Compound, Space group, Case, Functional, Remark, Result
monoclinic HfO₂, No. 14, "complex of a carbon substitutional on oxygen and a carbon substitutional on oxygen (C_{O}–C_{O}), lowest-energy configuration for each charge state", r2SCAN, not checked against measurements, "relaxation volume ΔV_rel of the 0 charge state 8.3 Å3; strain derivative of the formation energy in charge state 0 under tensile biaxial strain in the (001) plane -45 meV/%; ∂E_form/∂ε for [100] uniaxial loading with free lateral relaxation, tensile strain positive, charge 0 17 meV/%"
zinc-blende SiC, -, "interstitial nitrogen (Nᵢ), lowest-energy configuration for each charge state", DD-r2SCAN, not checked against measurements, "relaxation volume ΔV_rel of the 0 charge state 11.4 Å3; min. slope of formation energy vs. (001) biaxial tensile strain across orientational variants of the defect, charge 0 -325 meV/%; maximum dE_f/dε over defect orientations for biaxial tensile strain in the (001) plane, charge state 0 -27 meV/%; strain sensitivity of the defect formation energy under [110] uniaxial tensile stress, signed minimum over orientations (q = 0) -173 meV/%; strain derivative of the defect formation energy for uniaxial stress along [110] (tensile strain positive), charge state 0, maximum over defect orientations 2 meV/%"